Calculated properties

transition-state theory on HSE06-D3(BJ)//r2SCAN+rVV10 gives SiCl4 adsorbed on amorphous HfO₂ with 6.7 OH/nm² (at a gas pressure of 10 Pa, in a 1.19 nm² simulation cell) (remark: not checked against measurements; one patch of a glass that a learned potential made) a log10 of the equilibrium fractional coverage by the intact molecule, ignoring reactions (250 °C) of -0.1. transition-state theory on r2SCAN+rVV10 predicts that diethylzinc adsorbed on a full inhibitor layer of aniline (bound by aniline → C6H6N* + ½ H2; 4.5 per nm²), less one molecule per cell, on pristine TiN(100) (at a gas pressure of 10 Pa, in a 1.78 nm² simulation cell) (remark: not checked against measurements; its electronic state is in doubt; with estimated vibrations) has a log10 of the equilibrium fractional coverage by the intact molecule, ignoring reactions (250 °C) of -4.0. transition-state theory on rev-vdW-DF2//r2SCAN+rVV10 gives HfCl4 adsorbed on a full inhibitor layer of (dimethylamino)trimethylsilane (bound by SiMe3(NMe2) → SiC3H9* + C2H6N*; 0.7 per nm²) on a-SiO₂ in the dried state (surface concentration of free OH: 1.4/nm²) with Si sites that are strained and exposed (at a gas pressure of 10 Pa, in a 1.45 nm² simulation cell) (remark: not checked against measurements; one patch of a glass that a learned potential made; the slab has a lower form; with estimated vibrations) a log10 of the equilibrium fractional coverage by the intact molecule, ignoring reactions (250 °C) of -7.1. transition-state theory on r2SCAN+rVV10 gives H2O adsorbed on a full inhibitor layer of butanoic acid (bound by nPrCOOH → C4H7O2* + ½ H2; 6.3 per nm²) on Ru(0001) (clean surface) (at a gas pressure of 10 Pa, in a 1.57 nm² simulation cell) (remark: this method missed its lab check on layers' densities and losses; includes a rearrangement of the surface) a log10 of the equilibrium fractional coverage by the intact molecule, ignoring reactions (250 °C) of -4.5.